First-principles data

bare θ-TaN(0001), ending in Ta, surface Ta atom (bonded to H and 3 N, and to 2 C and S of the adsorbate; 0.1 Å above the adsorbate-free surface's top heavy atom) beside reacted EtSH (split into C2H5 (on Ta), S (on Ta) and H (on Ta)), coverage = 1.12/nm2 by PBEsol ΔSCF on r2SCAN+rVV10 geometries (remark: its lab check passed, but had no case like this; the surface is metastable, as it has a lower form; other products may be lower) → binding energy offset of the tantalum 4f7/2 photoemission peak from the substrate's own peak -0.16 eV